{"compound": "cubic TiTaWAl", "space_group": "F-43m", "method": "PET-OMAD-S (machine-learned potential)", "formation energy from the elements [eV per atom]": -0.16}
{"compound": "In6P4SbAs", "space_group": "Cm", "system": "+3% biaxial strain in the (010) plane", "method": "hybrid DFT (HSE06)", "strain energy [meV atom⁻¹]": 19.65, "mean in-plane stress σ_∥ (positive = tensile) [GPa]": 3.408}